Simulation summary

At the rev-vdW-DF2 level, the reaction Al(CH3)2* + CuCl* → Al(CH3)2Cl* + Cu* on Al/Cu-terminated η2-CuAl(001) (axes b < c < a) shows a d(Cu–Cl) at the transition state for the bond being cleaved of 2.57 Å, a r(Al···Cl) of the newly forming bond in the transition structure of 3.17 Å, an imaginary frequency of the transition state (magnitude, rigid slab) of 32 cm⁻¹, a Bader charge on the adsorbate in the transition state (net) of -0.48 e and a ΔZPE‡ (forward) of -0.01 eV.
According to rev-vdW-DF2, the reaction CuCl* + H* → Cu* + HCl* on Al-terminated θ-CuAl2(001) precovered with 19.2 H per nm² (1.46 nm² cell) (remark: the surface itself rearranges; the layer rearranges into a higher form than its reference, and a lower one may exist) has a d(Cu–Cl) at the transition state for the bond being cleaved of 3.40 Å, a r(Cl···H) of the newly forming bond in the transition structure of 1.51 Å, an imaginary frequency of the transition state (magnitude, rigid slab) of 727 cm⁻¹, a Bader charge on the adsorbate in the transition state (net) of -0.75 e and a ΔZPE‡ (forward) of -0.09 eV.